Within HSEsol, a (001)-oriented slab of NaP (~10 Å thick) is found to have an ionisation energy of 2.96 eV. Within HSE06, the (010) surface of CdNiF4 in Cmmm (10.4 Å film) is found to have an ionisation energy of 8.55 eV.